Calculated properties

According to DFT-r2SCAN, Y2ZrN3 (space group P63/mmc) has a shear modulus of 129 GPa and a Young's modulus of 317 GPa.

At the DFT-r2SCAN level, NiTa3S6 (space group P6322) shows a shear modulus of 67 GPa and a Young's modulus of 162 GPa.

At the DFT-PBEsol level, CaY4AgAlBi (space group Fmmm) shows a shear modulus of 30 GPa and a Young's modulus of 76 GPa.

According to DFT-r2SCAN, TiTa3Ni2 (space group Fmm2) has a shear modulus of 62.4 GPa and a Young's modulus of 170 GPa.

At the DFT-r2SCAN level, ZrCuGa (space group F-43m) shows a shear modulus of 68 GPa and a Young's modulus of 173 GPa.

At the DFT-r2SCAN level, Mo6Ni3GaN2 (space group R32) shows a shear modulus of 139 GPa and a Young's modulus of 358 GPa.

At the DFT-PBEsol level, BiAs3O6 (space group P4332) shows a shear modulus of 11 GPa and a Young's modulus of 27 GPa.

According to r²SCAN+U, KNaCu2O4 (space group Pmmn) has a shear modulus of 20 GPa and a Young's modulus of 52 GPa.

At the DFT-r2SCAN level, SnB6 (space group R-3m) shows a shear modulus of 57 GPa and a Young's modulus of 146 GPa.

According to r²SCAN+U, angelellite (Fe4O3(AsO4)2) has a shear modulus of 66 GPa and a Young's modulus of 169 GPa.

According to DFT-r2SCAN, trigonal BaSi2 has a shear modulus of 42 GPa and a Young's modulus of 100 GPa.

At the r²SCAN+rVV10 level, Ba6Al2TeO12 (space group Fmmm) shows a shear modulus of 38 GPa and a Young's modulus of 100 GPa.

At the DFT-PBEsol level, Sr(NO3)2 (space group Pa-3) shows a shear modulus of 13 GPa and a Young's modulus of 35 GPa. When it is measured, the shear modulus is 11.5 GPa (293 K, Hill average of single-crystal elastic constants) and the Young's modulus is 30.9 GPa (293 K, Hill average of single-crystal elastic constants).

At the DFT-r2SCAN level, Cu6GaGe (space group P-6m2) shows a shear modulus of 52 GPa and a Young's modulus of 140 GPa.

According to r²SCAN+rVV10, Zn3BeTe4 (space group R3m) has a shear modulus of 28 GPa and a Young's modulus of 71 GPa.

At the r²SCAN+rVV10 level, Ni7AuGa16S32 (space group C2/m) shows a shear modulus of 26 GPa and a Young's modulus of 65 GPa.